* tetragonal MgF₂ (magnesium fluoride) (P4₂/mnm, #136), rutile structure, shear on the (001) plane in the [010] direction, remaining stresses relaxed to zero: PBEsol (remark: not checked against measurements) engineering shear strain γ at the ideal shear strength 33.7 %
* Ce_Ti-doped cubic SrTiO₃ (Pm-3m) at 12.5% Ti-site occupancy (2.1×10^21 cm^-3), neutral dopants arranged periodically, fixed undoped r2SCAN cell, without spin-orbit interaction: r2SCAN (remark: the same calculation in HSE06 missed its lab check; forms that distort the whole host were lower; other states lie between the host-like edges) theoretical doping-induced band gap change between the host-like band edges 0.164 eV
* B in place of one Al atom in the top plane of the Al-terminated NiAl(100) surface: r²SCAN+rVV10 on rescaled rev-vdW-DF2 geometries (remark: the same calculation in rev-vdW-DF2 missed its lab check on pure metals; the clean slab may be magnetic) B-on-Al defect formation energy E_f (chemical potentials: gas-phase BH₃ − 3/2 H₂ for B, elemental solid for Al) 0.00 eV
* H/Ge(111) at a coverage of one H on every top-layer Ge atom, etch step (*Ge)GeF3 + H2O(g) → *GeH + GeF3(OH)(g) (H2O breaking the last Ge-Ge back bond; once the site has reacted with 2 HF), 1.25 nm² slab model: rev-vdW-DF2//r²SCAN+rVV10 (remark: r2SCAN+rVV10 missed its lab check on barriers; may include the relief of strain in an etched pit) reverse activation barrier with respect to the adsorbed final state 1.30 eV
* gallium zinc oxide (amorphous, 1 Ga per 2 Zn), O atom (bonded to 1 Ga and 3 Zn; 2.61 Å from the defect) at interstitial H (charge +1; as a hydroxyl; nearest metals Ga at 2.4 Å, Zn at 2.5 Å, Zn at 2.5 Å, Zn at 2.7 Å and Zn at 2.7 Å): LAK on r²SCAN geometries (remark: such values missed their lab check; a learned potential made the glass; includes a lasting rearrangement of the glass) nuclear quadrupole coupling constant C_Q of ¹⁷O 2.32 MHz
* clean In₀.₅Ga₀.₅As(110) surface, etch step *Ga + *AsH2 + HBr(g) → *Ga-Br + AsH3(g) (HBr turning AsH2 into AsH3, with its Br going to Ga; once the site has reacted with 2 HBr), 1.46 nm² slab model: HSE06-D3(BJ)//r²SCAN+rVV10 (remark: not checked against measurements; a better way to the gas may need less; a higher saddle may lie on the way; a lower path may exist; includes a rearrangement after desorption; the alloy is an ordered stand-in) overall energy barrier (largest increase from any state to a subsequent one, including desorption) 1.01 eV
* outward diffusion of F at the Ni-terminated δ-Ni2Si(100) surface, axes b < a < c, 1.9 F atoms/nm², from its most stable site up to 2.15 Å deep to that on the surface: BEEF-vdW + harmonic transition-state theory on rescaled rev-vdW-DF2 geometries and vibrations (remark: not checked against measurements; rough, as the saddle is mainly a motion of other atoms; the saddle leads to a state with a displaced host atom) log10 k (k in s⁻¹) at 200 °C 9.5, log10 k (k in s⁻¹) at 300 °C 10.1, log10 k (k in s⁻¹) at 400 °C 10.5
* reaction NO* → N* + O* on Al/Cu-terminated θ-CuAl2(101): harmonic transition-state theory on r²SCAN+rVV10//rev-vdW-DF2 (remark: the same calculation in rev-vdW-DF2 missed its lab check on barriers; the surface itself rearranges) log10 of the site-normalized backward rate constant in s⁻¹ at unit coverages, 300 °C -17.4
* cubic BN (boron nitride) (F-43m, #216), Mg_B, spin-polarized, total moment 2 μB at charge state +1 and 1 μB at charge state 0: HSE06 (remark: such values missed their lab check) effective vibrational energy ħΩ of the charge +1 state along the +1/0 configuration coordinate 79 meV, relaxation energy in charge state 0, from the equilibrium geometry of charge state +1 0.35 eV, S (q = 0, from the q = +1 geometry) 2.8, effective vibrational energy ħΩ of the charge 0 state along the +1/0 configuration coordinate 107 meV
* β-Si₃N₄(0001) surface terminated with 6.0 NH₂ and 6.0 NH per nm², band of the antisymmetric Si-N stretch of NH bonded to two Si (one mode per cell) at the reacting site after the step N-H* + Hf(NMe2)4 → N-Hf(NMe2)3* + HNMe2, A_cell = 1.5 nm²: rev-vdW-DF2 (remark: such values missed their lab check in r2SCAN+rVV10; the product may have lower forms) ω_harm 907 cm^-1
* α-Al2O3 (R-3c), Ge on Al's site next to La on Al's site, charge +2, spin 1/2, about C1 symmetry, nucleus: Al with 6 O at 1.78 to 2.03 Å, 1.99 Å from the atom with the most spin: HSE06 (remark: the isotropic part lacks core polarization) aluminum-27 A-tensor principal value closest to zero -11.7 MHz, intermediate-magnitude principal component of A(²⁷Al) -13.2 MHz, aluminum-27 A-tensor principal value with the largest magnitude -14.1 MHz
* amorphous phase of In-Ga-Zn-O with 5:1:6 cation stoichiometry, Zn atom (bonded to 4 O; 3.50 Å from the defect) at an O vacancy with one H 2.5 Å away (charge -1; as H on metal; the missing O was bonded to 2 In and 2 Zn; the metals nearest to the vacant site are In at 1.6 Å, In at 1.9 Å, In at 2.5 Å, Zn at 2.5 Å and Zn at 2.8 Å): HSE06 on r²SCAN geometries (remark: such values missed their lab check; a learned potential made the glass; it may ionize in a larger cell; metals trap two of the electrons, and in HSE06 such forms are almost never as stable as charge +1; includes a lasting rearrangement of the glass; the sign means little, as η is near 1) ⁶⁷Zn quadrupole coupling constant (C_Q) 10.8 MHz
* monolayer CuAlP₂S₆ with a CuInP₂S₆-type structure, P↑, relaxed from a polar initial configuration: r2SCAN (remark: not checked against measurements; another form is lower than the polar one) E_VBM − E_vac (top side) -5.905 eV, conduction-band minimum (CBM) measured from the upper-surface vacuum level -3.291 eV
* O-vacancy–2H complex near the interface of an orthorhombic Hf₀.₅Zr₀.₅O₂(100) layer on amorphous SiO₂, 1.9 Å from interface 1 on the amorphous SiO₂ side: HSE06 (remark: one site in one model; the passivant doesn't stay bonded at the defect; this method missed its lab check) ε(+2/0) − E_VBM (orthorhombic Hf₀.₅Zr₀.₅O₂) 3.67 eV, ε(0/-2) − E_VBM (orthorhombic Hf₀.₅Zr₀.₅O₂) 4.66 eV
* Hf on Si's site near the interface of pseudomorphic Si0.75Ge0.25 on Si(001), 2.1 Å into the Si0.75Ge0.25 from interface 1, at a site bonded to 4 Si, Fermi level at the VBM of Si0.75Ge0.25, against hcp Hf and Si: HSE06 (remark: one site in one model; includes a wider rearrangement of the stack; a hybrid's energy for a metal is a doubtful reference; not checked against measurements) E_form(q = +2) 3.06 eV
* Ni(111) with a single adatom, reaction Ni(CO)2* → Ni(CO)2(g) at the added Ni atom (originally bonded to 3 Ni), A = 1.30 nm² per surface cell: r²SCAN+rVV10 (remark: not checked against measurements) desorption energy of the volatile etch product 3.26 eV